C12H12Cl4N2Ni (P-1) | HSE06+D3(BJ) | effective mass of electrons: 1.11 m₀
PNbO4 (C2/c) | TASK | effective mass of electrons: 0.90 m₀
Ga3Sc5N8 (C222, orthorhombic) | r²SCAN (remark: doubtful) | effective mass of electrons: 0.42 m₀
MnZnF4 (C2/c) | PBEsol | effective mass of electrons: 0.46 m₀
Al2PSb (I-42d, tetragonal), -1.6% strain applied along the [100] axis | HSE06 | effective mass of electrons: 0.33 m₀
SrBaS2O8 (P-3m1, trigonal) | LDA | effective mass of electrons: 0.62 m₀
Mg2SSe (P3m1, trigonal) | PBEsol | effective mass of electrons: 0.22 m₀
C8H18As2O4 (C2/m, monoclinic) | rVV10 | effective mass of electrons: 4.22 m₀
C2As2F12N2Te4 (P21/c, monoclinic), at 3 GPa | HISS (remark: doubtful) | effective mass of electrons: 1.52 m₀
MnGeO2 (Cmc21), +2% biaxial strain in the (010) plane | mBJ | effective mass of electrons: 0.59 m₀
Mg2TaN3 (C2/c), -1.5% uniaxial strain along [010] | PBEsol | effective mass of electrons: 0.57 m₀
Cs2SnO2 (P-1), on the lattice of Cs2PbO2 | PBEsol | effective mass of electrons: 0.80 m₀
orthorhombic KCNS, +1% strain applied along the [100] axis | LDA | effective mass of electrons: 0.80 m₀
SnPbS2 (Amm2, orthorhombic) | rVV10 | effective mass of electrons: 0.24 m₀
ZnPtNbLi (F-43m, cubic) | LAK | effective mass of electrons: 0.26 m₀
C2Cl4N3P (Cmcm, orthorhombic), at 2 GPa | r2SCAN+D3(BJ) (remark: doubtful) | effective mass of electrons: 3.05 m₀